Simulation summary

vacant O site near the amorphous HfO2/monolayer WSe2 interface, 2.0 Å into the amorphous HfO2 from interface 1, total charge 0, reaction: the O vacancy + H2 → 2 H on its cations / r2SCAN+rVV10 (remark: one path at one site in one model; the start was held apart, and is no minimum; the H2 is bound to the site; a doubtful saddle; no saddle lies above both ends; not checked against measurements) / forward reaction barrier: 0.00 eV
an N dangling bond (backed by three Ga) near the interface of SiO2 on the polar faces of GaN, 1.0 Å into the GaN from interface 2, the N face, (000-1), of GaN against SiO2, total charge 0, reaction: N• + H2 → N-H + H / r2SCAN+rVV10 (remark: one path at one site in one model; the reactants have a lower arrangement; not checked against measurements) / forward reaction barrier: 0.37 eV
intact Zn–O bond near the amorphous SiO2/amorphous InGaZnO4 interface, 0.6 Å into the amorphous SiO2 from interface 1, total charge 0, reaction: Zn-O + H2O → Zn-OH + H-O / RPBE (remark: one path at one site in one model; the bonds that change differ from those named; not checked against measurements) / forward reaction barrier: 2.54 eV / activation energy of the reverse reaction: 0.18 eV / reaction energy (negative = exothermic): 2.36 eV
threefold-coordinated Si atom bonded to two N and one O, close to the Si2N2O/Si(001) interface, 3.5 Å into the amorphous Si2N2O from interface 1, total charge 0, reaction: Si• + H2O → Si-OH + H / HSE06 (remark: one path at one site in one model; the released atom ends up bonded, not free; not checked against measurements) / forward reaction barrier: 1.18 eV / activation energy of the reverse reaction: 1.25 eV / reaction energy (negative = exothermic): -0.07 eV
a Si dangling bond (backed by three Si) near the interface of SiO2 on Si(001), 0.7 Å into the Si from interface 2, total charge 0, reaction: Si-H → bare Si + H on a nearby anion / RPBE (remark: one path at one site in one model; the same calculation in HSE06 missed its lab check) / forward reaction barrier: 2.17 eV
intact Al–O bond near the amorphous Al2O3/amorphous In3GaZn2O8 interface, 2.8 Å into the amorphous Al2O3 from interface 2, total charge 0, reaction: Al-O + H2 → Al-H + H-O / RPBE (remark: one path at one site in one model; not checked against measurements) / forward reaction barrier: 0.72 eV
SiO2 on fully strained Si0.5Ge0.5(001) (a_∥ = a_Si), Si dangling bond (backed by two Si and one Ge, a centre of the Pb family) near the interface, 0.9 Å into the Si0.5Ge0.5 from interface 1, total charge 0, reaction: Si• + H2 → Si-H + H / LC-ωPBE (remark: one path at one site in one model; the released atom ends up bonded, not free; the reactants have a lower arrangement; the same calculation in HSE06 missed its lab check) / forward reaction barrier: 0.99 eV
a Si dangling bond (backed by two C and one N) near the interface of nitrided SiO2 on 4H-SiC(11-20), 0.6 Å into the 4H-SiC from interface 2, total charge 0, reaction: Si• + HF → Si-F + H / HISS (remark: one path at one site in one model; not checked against measurements) / forward reaction barrier: 0.88 eV / activation energy of the reverse reaction: 1.86 eV / reaction energy (negative = exothermic): -0.98 eV
regular O atom near the a-Al2O3/a-InGa3Zn2O8 interface, 6.3 Å into the amorphous InGa3Zn2O8 from interface 1, total charge +1, reaction: O-H → H on another O, sought towards the channel's middle / r²SCAN (remark: one path at one site in one model; not checked against measurements) / forward reaction barrier: 0.73 eV / activation energy of the reverse reaction: 0.54 eV / reaction energy (negative = exothermic): 0.19 eV
twofold-coordinated N with a dangling bond (bonded to two Si) near Si3N4/GaN interfaces on polar GaN faces, 5.2 Å into the amorphous Si3N4 from interface 1, the Ga face, (0001), of GaN against Si3N4, total charge 0, reaction: N• + H2 → N-H + H / r2SCAN+rVV10 (remark: one path at one site in one model; not checked against measurements) / forward reaction barrier: 0.60 eV / activation energy of the reverse reaction: 0.73 eV / reaction energy (negative = exothermic): -0.13 eV
Si dangling bond back-bonded to two Si and one O near the interface of the HfO2/SiO2/Si(001) stack, 0.5 Å into the Si from interface 4, the lower (001) face of Si against SiO2, total charge -1, reaction: Si-H + H in a bond of the channel → bare Si + H2 / HSE06 (remark: one path at one site in one model; the bonds that change differ from those named; this method missed its lab check) / forward reaction barrier: 1.52 eV
Si dangling bond with back-bonds to two Si and one O near the interface between SiO2 and Si0.75Ge0.25(001) pseudomorphic to Si, 0.7 Å into the Si0.75Ge0.25 from interface 2, total charge +1, reaction: Si-H + H in a bond of the channel → bare Si + H2 / r²SCAN (remark: one path at one site in one model; the H2 is bound to the site; the same calculation in HSE06 missed its lab check) / forward reaction barrier: 0.99 eV / activation energy of the reverse reaction: 0.57 eV / reaction energy (negative = exothermic): 0.43 eV
O vacancy close to the Al0.25Ga0.75N(0001)/Al2O3 interface, 1.1 Å into the amorphous Al2O3 from interface 1, the Ga face, (0001), of Al0.25Ga0.75N against Al2O3, total charge +1, reaction: H in the O vacancy → the vacancy + H on a nearby anion / HISS (remark: one path at one site in one model; no saddle lies above both ends; not checked against measurements) / forward reaction barrier: 2.44 eV
dangling bond on an N atom bonded to three Ga, near the Al2O3–GaN(0001) interface, 1.1 Å into the GaN from interface 2, the N face, (000-1), of GaN against Al2O3, total charge 0, reaction: N-H → bare N + H on a nearby anion / HISS (remark: one path at one site in one model; not checked against measurements) / forward reaction barrier: 2.35 eV / activation energy of the reverse reaction: 0.09 eV / reaction energy (negative = exothermic): 2.26 eV
a regular Si-N bond near the interface of Si3N4 on Si(001), 0.5 Å into the Si from interface 1, total charge 0, reaction: Si-N + H2 → Si-H + H-N / r²SCAN (remark: one path at one site in one model; not checked against measurements) / forward reaction barrier: 1.47 eV / activation energy of the reverse reaction: 1.51 eV / reaction energy (negative = exothermic): -0.04 eV
near-interface V_N, Si3N4 on the polar faces of Al0.25Ga0.75N, 1.2 Å into the amorphous Si3N4 from interface 1, the metal face, (0001), of Al0.25Ga0.75N against Si3N4, total charge +1, reaction: the N vacancy + H2 → 2 H on its cations / r²SCAN (remark: one path at one site in one model; not checked against measurements) / forward reaction barrier: 0.53 eV / activation energy of the reverse reaction: 2.28 eV / reaction energy (negative = exothermic): -1.75 eV